crystal & system & method & remark & E_c − ε(0/−1) [eV] & ε(0/−1) − E_v [eV] \\
\hline
substitutional N at the O site in low-density amorphous InGaZnO4 (ρ = 4.75 g/cm³) & O site, first coordination shell in the undefected structure: 2 Ga (1.86, 1.89 Å) + 1 In (2.23 Å) & DFT-r2SCAN & a learned potential made the glass; not checked against measurements, and a related check on crystals missed; a single hole may be bound too weakly; one site in one model & 0.96 & 0.63 \\